| Crystal | Space group | System | Method | Remark | Result |
|---|---|---|---|---|---|
| Cr3Mn | Cmcm, No. 63 | on the lattice of Cr3Ru | PBEsol+DMFT | - | largest lasting moment of a d shell in the paramagnet 0.661 μB; largest instantaneous moment of a d shell 2.128 μB; mass enhancement of the quasiparticles 1.501 |
| ordered Hf2NiAs0.75P0.25 | Cm, No. 8 | -0.75% biaxial strain in the (001) plane | PBEsol+DMFT | - | largest lasting moment of a d shell in the paramagnet 0.057 μB; largest instantaneous moment of a d shell 1.053 μB; mass enhancement of the quasiparticles 1.078 |
| Ni2P | I4/mcm, No. 140 | - | PBEsol+DMFT | - | largest lasting moment of a d shell in the paramagnet 0.067 μB; largest instantaneous moment of a d shell 0.981 μB; mass enhancement of the quasiparticles 1.268 |
| Zr2NiS4 | Cm | -4.5% uniaxial strain along [010] | PBEsol+DMFT | - | largest lasting moment of a d shell in the paramagnet 0.020 μB; largest instantaneous moment of a d shell 1.008 μB; mass enhancement of the quasiparticles 1.209 |
| TiSe2 | P63/mmc, No. 194 | - | PBEsol+DMFT | - | largest lasting moment of a d shell in the paramagnet 0.065 μB; largest instantaneous moment of a d shell 1.468 μB; mass enhancement of the quasiparticles 1.085 |
| SrCoInO6 | P-31c, No. 163 | - | PBEsol+DMFT | - | largest lasting moment of a d shell in the paramagnet 0.452 μB; largest instantaneous moment of a d shell 1.627 μB |
| RuIn3 | P42/mnm, No. 136 | +1% biaxial strain in the (110) plane | PBEsol+DMFT | - | largest lasting moment of a d shell in the paramagnet 0.040 μB; largest instantaneous moment of a d shell 1.451 μB |
| MnCo2Al | Fm-3m, No. 225 | +1.5% biaxial strain in the (001) plane | PBEsol+DMFT | - | largest lasting moment of a d shell in the paramagnet 3.191 μB; largest instantaneous moment of a d shell 3.425 μB |
| TiVIr6 | P-6m2, No. 187 | at 10 GPa | PBEsol+DMFT | - | largest lasting moment of a d shell in the paramagnet 0.105 μB; largest instantaneous moment of a d shell 1.818 μB; mass enhancement of the quasiparticles 1.041 |
| Ni10HgAu | C2/m, No. 12 | +6.75% shear strain between [010] and [100] | PBEsol+DMFT | - | largest lasting moment of a d shell in the paramagnet 0.335 μB; largest instantaneous moment of a d shell 1.026 μB; mass enhancement of the quasiparticles 2.375 |
| MnPb4 | Fmmm, No. 69 | -2% biaxial strain in the (001) plane | PBEsol+DMFT | not the ground state | largest lasting moment of a d shell in the paramagnet 3.496 μB; largest instantaneous moment of a d shell 3.635 μB |
| Ti6W5Al | Immm, No. 71 | -1.5% uniaxial strain along [100] | PBEsol+DMFT | - | largest lasting moment of a d shell in the paramagnet 0.124 μB; largest instantaneous moment of a d shell 1.603 μB; mass enhancement of the quasiparticles 1.072 |
| Mn2Rh3Sb | P-3m1, No. 164 | +3% biaxial strain in the (0001) plane, other dimensions held | PBEsol+DMFT | - | largest lasting moment of a d shell in the paramagnet 4.039 μB; largest instantaneous moment of a d shell 4.124 μB |
| Ti6Al2C | Fm-3m, No. 225 | - | PBEsol+DMFT | - | largest lasting moment of a d shell in the paramagnet 0.272 μB; largest instantaneous moment of a d shell 1.635 μB; mass enhancement of the quasiparticles 1.238 |
| hexagonal Fe3Ge | - | -1.2% uniaxial strain along [0001] | PBEsol+DMFT | - | largest lasting moment of a d shell in the paramagnet 1.341 μB; largest instantaneous moment of a d shell 2.120 μB; mass enhancement of the quasiparticles 3.380 |
| MgMnCoPt | F-43m, No. 216 | on the lattice of MgMnRhPt | PBEsol+DMFT | - | largest lasting moment of a d shell in the paramagnet 3.788 μB; largest instantaneous moment of a d shell 3.900 μB |